{"compound": "CuIn", "space_group": "#12", "system": "In-site Pb (next to 6 Cu and 6 In), 1 out of 15", "method": "hybrid DFT (HSE06)", "substitutional energy [eV]": 0.8}
{"compound": "Sr3Au2Sn2", "space_group": "#12", "method": "optPBE-vdW", "D(E) averaged from about 0.2 eV below to about 0.2 eV above E_F [states/eV per atom]": 0.465}